DFT results

Task: estimate the LAK with a full core hole on r2SCAN geometries result for an O atom (neighbours Zn at 2.01 Å (which has 4 O), Zn at 2.06 Å (4 O), In at 2.21 Å (5 O), In at 2.22 Å (5 O)) in amorphous InGaZnO4 generated with a cooling rate of 270 K/ps (defect-free, melt-quenched sample 8, broadened by 1 eV, energy scale aligned to the experimental peak of ZnO) (remark: not checked against measurements; a learned potential made the glass).
Answer: O K-edge XAS peak cross-section (1st of 3 peaks) 1.36 Mb, O K-edge XAS intensity at the top of peak 2 of 3 (as a cross section) 0.56 Mb and σ_peak (O K-edge XAS, peak 3 of 3) 0.47 Mb

Task: estimate the r2SCAN with a full core hole result for an O atom (neighbours Ga at 1.84 Å (which has 4 O), Ga at 1.85 Å (4 O), Zn at 2.10 Å (4 O)) in Ga-Zn-O in the amorphous phase (Ga:Zn at. ratio 5:1) (defect-free, melt-quenched sample 2, broadened by 1 eV, energy scale aligned to the experimental peak of ZnO) (remark: not checked against measurements; a learned potential made the glass).
Answer: O K-edge XAS peak cross-section (1st of 3 peaks) 1.28 Mb, O K-edge XAS intensity at the top of peak 2 of 3 (as a cross section) 0.90 Mb and σ_peak (O K-edge XAS, peak 3 of 3) 0.40 Mb

Task: estimate the LAK with a full core hole on r2SCAN geometries result for an O atom (neighbours Zn at 2.05 Å (which has 4 O), In at 2.08 Å (5 O), In at 2.13 Å (5 O), Zn at 2.21 Å (4 O); 2.48 Å from the defect) at an O vacancy (charge +2; the missing O was bonded to 2 In and 1 Zn; nearest metals Zn at 2.2 Å, In at 2.3 Å, In at 2.4 Å, Zn at 2.7 Å and In at 3.0 Å) in non-crystalline In–Ga–Zn oxide with [In]:[Ga]:[Zn] = 3:1:2 (1 eV smearing, energy calibration from the experimental ZnO peak position) (remark: not checked against measurements; a learned potential made the glass; includes a lasting rearrangement of the glass).
Answer: O K-edge XAS peak cross-section (1st of 3 peaks) 1.06 Mb, O K-edge XAS intensity at the top of peak 2 of 3 (as a cross section) 0.69 Mb and σ_peak (O K-edge XAS, peak 3 of 3) 0.68 Mb

Q: What does r2SCAN with a full core hole give for an O atom (neighbours Zn at 1.98 Å (which has 4 O), In at 2.18 Å (5 O), In at 2.23 Å (6 O), Zn at 2.24 Å (3 O); 3.2 Å from the defect) at an O vacancy (charge 0; the missing O was bonded to 3 Zn; nearest metals Zn at 1.5 Å, Zn at 1.7 Å, Zn at 1.7 Å, Zn at 2.9 Å and Zn at 3.2 Å) in amorphous In-Zn oxide (In:Zn = 1:2) (1 eV broadening, energy scale calibrated to ZnO's measured peak) (remark: not checked against measurements; a learned potential made the glass)?
A: The O K-edge XAS peak cross-section (1st of 2 peaks) is 1.17 Mb and the O K-edge XAS intensity at the top of peak 2 of 2 (as a cross section) is 0.44 Mb.